{"formula": "Al₇BN₈", "sg": "Cm", "case": "Ir_B center, chemically ordered alloy", "xc": "DFT-r2SCAN", "remark": "this charge state isn't settled", "net atomic charge of Ir from Bader analysis, defect charge state -1 [e]": 0.54, "net atomic charge of Ir from Bader analysis, defect charge state -2 [e]": 0.02}